Simulation summary

Task: estimate the r2SCAN result for La$_2$NiRu (P2$_1$/m).
Answer: crystallographic density D$_x$ 7.85 g/cm^3

Task: estimate the r²SCAN+rVV10 shifted to the HSE06 gap result for K6BaCl8 (Fm-3m).
Answer: long-wavelength limit of the optical refractive index n$_∞$ 1.55, high-frequency dielectric constant 2.39, real part of the complex refractive index at 589 nm 1.56, Abbe number 48, photon energy hν at the 1 per micron onset of direct absorption 6.65 eV and computed absorption edge offset above E$_g$ 0.01 eV

Q: What does r2SCAN give for La$_2$YGa$_4$ (Immm)?
A: The N(E$_F$) is 0.70 per eV per atom.

Q: What does r2SCAN give for Sc$_3$AuC (P-6)?
A: The plasma frequency is 2.40 eV, the r.m.s. Fermi speed is 2.05 ×10⁵ m/s, the ρλ is 18.7 ×10⁻¹⁶ Ω m², the smallest principal plasma frequency is 2.35 eV, the Drude plasma energy (maximum over directions) is 2.51 eV and the resistivity scaling figure of merit ρλ for the best axis is 17.8 ×10⁻¹⁶ Ω m².

Q: What does r2SCAN give for Nb$_6$Si$_5$ (Ibam)?
A: The number of electrons in occupied 4d states per Nb atom is 4.4, the occupied Nb 4d band centre relative to E$_F$ is -2.75 eV, the number of electrons in occupied 3p states per Si atom is 2.7 and the occupied Si 3p band centre relative to E$_F$ is -3.80 eV.

Q: What does r2SCAN give for RbAcGeO4 (P21/m)?
A: The energy separation ΔE to the next valence band is 0.09 eV.

Task: estimate the r2SCAN result for Ca$_2$MgPtO$_6$ (P2$_1$/c).
Answer: compression modulus 145 GPa

Task: estimate the r2SCAN result for CsH$_2$PO$_3$Se (Cm).
Answer: formation energy from the elements -1.58 eV per atom

Task: estimate the r²SCAN shifted to the HSE06 gap result for CuAsO$_4$ (I-4).
Answer: ordinary index n$_o$ at 589 nm (E ⊥ c) 2.78 and refractive index at 589 nm for light polarized along c 2.23

Task: estimate the HSE06 result for Cs2SeS4 (C2/m).
Answer: computed direct gap E$_g$^dir 2.32 eV and computed band gap including spin-orbit coupling 2.18 eV

Q: What does r2SCAN give for LiSr2TcO6 (P21/c)?
A: The mean net atomic charge of Li from Bader analysis is 0.91 e, the mean net atomic charge of Sr from Bader analysis is 1.65 e, the mean net atomic charge of Tc from Bader analysis is 2.71 e and the mean net atomic charge of O from Bader analysis is -1.15 e.

Task: estimate the r2SCAN result for Ni$_2$RhSe$_4$ (P-1).
Answer: Ni 3d projected DOS at the Fermi level (states/eV per Ni atom) 0.65, Rh 4d projected DOS at the Fermi level (states/eV per Rh atom) 0.46 and Se 4p projected DOS at the Fermi level (states/eV per Se atom) 0.33

Q: What does r²SCAN+U give for Na$_3$MnCr$_3$O$_8$ (R-3m)?
A: The number of electrons in occupied 3d states per Mn atom is 4.8, the occupied Mn 3d band center relative to the valence band maximum is -4.46 eV, the number of electrons in occupied 3d states per Cr atom is 4.1, the occupied Cr 3d band center relative to the valence band maximum is -2.14 eV, the number of electrons in occupied 2p states per O atom is 5.1 and the occupied O 2p band center relative to the valence band maximum is -3.38 eV.

Q: What does r2SCAN give for Sr$_2$NiRh$_3$Ga$_4$ (P-4m2)?
A: The unscreened Drude plasma frequency ħω_p is 3.76 eV, the minimum unscreened plasma energy over polarizations is 3.04 eV, the lowest plasmon frequency is 13.01 eV, the localized surface plasmon resonance quality factor −ε$_1$/ε$_2$ at 633 nm is 0.52, the solar absorptance α$_s$ (opaque) is 35 % and the visible light transmission (VLT) through a 10 nm film is 30 %.

Q: What does r2SCAN give for Sr$_2$ScPd$_3$Sb$_4$ (P-4m2)?
A: The V/N is 24.5 Å3/atom.

Q: What does r2SCAN give for SrCaGa$_4$O$_8$ (Imm2)?
A: The formation energy from the elements is -2.40 eV per atom.